Simulation summary

RPA@r2SCAN predicts that V6MnRu (space group P4/mmm) has a ΔE_f of -0.22 eV per atom.
PET-OMat-S (machine-learned potential) predicts that TaFeB2 (space group Pnma) has a ΔE_f of -0.59 eV per atom.
DFT-r2SCAN gives tetragonal CaWSe₄ (space group I4₁/a) a ΔE_f of -0.83 eV per atom.
WC predicts that tetragonal TaCrIr₆ (space group P4/mmm) (remark: doubtful: it includes the strain energy of another functional's geometry) has a ΔE_f of -0.40 eV per atom.
DFT-PBEsol gives Mo4GaC2P (space group P-6m2) a ΔE_f of -0.24 eV per atom.
DFT-PBEsol predicts that hexagonal BaPt₃Cu₂ (space group P6/mmm) has a ΔE_f of -0.48 eV per atom.
PET-OMat-S (machine-learned potential) gives tetragonal In₄GaAs₅ (space group I4̄) a ΔE_f of -0.25 eV per atom.
SCAN predicts that trigonal PbGe₂Se₂Te (space group P3m1) has a ΔE_f of -0.24 eV per atom.